Computed values

compound, symmetry, system, method, remark, result
LaO6Pb2Ta, C2/m, "(001) biaxial strain, ε = -2.4%", DFT-PBEsol, -, V/N 15.0 A^3/atom
AgAuPd2Sb2, P3m1, -, MACE-MPA-0 (machine-learned potential), without LO-TO splitting, top zone-centre optical mode 122 cm-1